Computed values

amorphous SiO2 with 4.1 OH/nm², reaction [C4H9O3P]H* + MoOCl4 → [C4H9O3P]MoOCl3* + HCl at a full inhibitor layer of butylphosphonic acid (bound by BuPO3H2 + OH* → PC4H10O3* + H2O; 3.4 per nm²), less one molecule per cell,, lateral cell area 1.45 nm², under 10 Pa of gas / transition-state theory on rev-vdW-DF2//r²SCAN+rVV10 (remark: not checked against measurements; a chelated product may be lower; from a constrained structure, not a true saddle; one patch of a glass that a learned potential made; the products lie above the transition state; the slab has a lower form; with estimated vibrations) / log10 of the net rate per site in s⁻¹, ignoring competing reactions (250 °C): -4.2 / log10 of the net rate per site in s⁻¹, ignoring competing reactions (400 °C): -2.6 / log10 of the net rate per site in s⁻¹, ignoring competing reactions (550 °C): -1.7
reduced-density amorphous InGaZnO4 (ρ = 5.24 g cm⁻³), O atom (bonded to 2 In and 1 Ga at 1.86 to 2.19 Å), melt-quench model no. 8, without defects / r²SCAN with semicore states (remark: such values missed their lab check; a learned potential made the glass) / quadrupole coupling C_Q of ¹⁷O: 4.05 MHz
monoclinic HfO2 (P21/c), interstitial B, net spin 1 μB at charge +2 and 0 μB at charge +1, in a metastable form at charge +1 / HISS (remark: one charge is never the lowest (negative U); the host also self-traps holes; such barriers missed their lab check, and real ones can be far lower) / classical capture barrier from the configuration-coordinate curves (hole capture at charge +1): 1.24 eV / Marcus capture barrier (hole capture at charge +1): 1.17 eV
elemental silicon-I, Au-N pair (Au_Si–N_Si), charge -1, spin 1/2, about Cs symmetry, nucleus: Au with 3 Si at 2.36 to 2.38 Å, part of the defect and with the most spin / PBEsol on HSE06 geometries / net spin on the atom (in its Voronoi cell): 0.168 electrons
rutile TiO2 codoped with 1 Be_Ti and 2 Sb_Ti per 8 f.u., energetically most favorable arrangement found, stress-free (P1), referred to the ideal rutile cell with a ≤ b / DFT-LDA (remark: not checked against measurements; the rutile cell is partly reconstructed; the cell is polar, so this may be a frozen ferroelectric's response; undoped rutile TiO2 comes out much too soft; includes local shifts around the defects) / ionic polarization from formal charges: 28.4 μC/cm²